{"compound": "Pt2TiGe", "space_group": "P6_3/mmc", "method": "DFT (r2SCAN)", "average volume per atom [Å^3/atom]": 16.1}
{"compound": "V3SnC", "space_group": "Pm-3m", "method": "DFT (r2SCAN)", "net magnetization [μB/atom]": 0.45}
{"compound": "Mn2MoSi", "space_group": "Fm-3m", "method": "DFT-PBEsol", "net magnetization [μB/atom]": 0.00}
{"compound": "YFe4Al8", "space_group": "I4/mmm", "method": "DFT (r2SCAN)", "bulk modulus B_0 [GPa]": 118}
{"compound": "Ti3TaFe4Sb4", "space_group": "P-43m", "method": "DFT (r2SCAN)", "net magnetization [μB/atom]": 0.25}
{"compound": "CuInO(AsO4)", "space_group": "Pnma", "method": "r²SCAN+rVV10", "heat of formation [eV per atom]": -1.40}
{"compound": "SrFe2O5", "space_group": "Pbam", "method": "r²SCAN+U", "volumetric mass density [g/cm³]": 4.59, "energy relative to the most stable decomposition products [meV per atom]": 139}
{"compound": "Cu3ZrO5", "space_group": "P2/c", "method": "DFT (r2SCAN)", "maximum local magnetic moment [μB]": 0.61, "μ_0M [T]": 0.00, "energy of the lowest non-ferromagnetic order relative to the ferromagnetic state [meV per magnetic atom]": -44}